Computed values

1. Fe4Pt2Pd2Ni in C2/m, (100) slab, 16.1 Å thick layer: r2SCAN meta-GGA mean distance to the nearest neighbour 2.556 Å, distance between the film's outermost nuclei 15.16 Å, shortest distance between two atoms 2.442 Å
2. CaPd2NiGa4 in R-3m: DFT (PBEsol) (remark: without LO-TO splitting) highest zone-center phonon 206 cm-1
3. Sn2Si5C in Cm: r2SCAN meta-GGA formation energy 0.22 eV/atom
4. Ta2Ru3IrAl2 in P4mm, (110) slab, 10.8 Å thick layer: mBEEF work function 4.75 eV